{"compound": "V3W6Mo2 intermetallic", "space_group": "#12", "method": "PET-OMat-S (machine-learned potential)", "GH [GPa]": 100.7, "VRH-averaged elastic modulus E [GPa]": 267.3, "Poisson's ratio from the Hill-averaged bulk and shear moduli": 0.328, "isotropic aggregate VP [km/s]": 5.253, "transverse wave speed cT in a polycrystalline solid [km/s]": 2.660, "Debye temperature ΘD from the average sound velocity [K]": 357.1}
{"compound": "Co2Rh5Pt", "space_group": "I4/mmm", "method": "PET-OMat-S (machine-learned potential)", "GH [GPa]": 121.7, "VRH-averaged elastic modulus E [GPa]": 303.4, "elastic stiffness coefficient c11 [GPa]": 379.0, "elastic stiffness coefficient c12 [GPa]": 66.81, "elastic stiffness coefficient c13 [GPa]": 148.3, "elastic stiffness coefficient c33 [GPa]": 312.9}
{"compound": "Ca4Ni4Pb intermetallic", "space_group": "#12", "method": "MACE-MPA-0 (machine-learned potential)", "GH [GPa]": 24.19, "VRH-averaged elastic modulus E [GPa]": 61.52, "Poisson's ratio from the Hill-averaged bulk and shear moduli": 0.272, "isotropic aggregate VP [km/s]": 3.932, "transverse wave speed cT in a polycrystalline solid [km/s]": 2.201, "Debye temperature ΘD from the average sound velocity [K]": 259.3}
{"compound": "WMn2Zn intermetallic", "space_group": "#123", "method": "HSE12", "remark": "doubtful", "GH [GPa]": 75.64, "VRH-averaged elastic modulus E [GPa]": 181.9, "elastic stiffness coefficient c11 [GPa]": 180.7, "elastic stiffness coefficient c12 [GPa]": 83.07, "elastic stiffness coefficient c13 [GPa]": 60.52, "elastic stiffness coefficient c33 [GPa]": 154.0}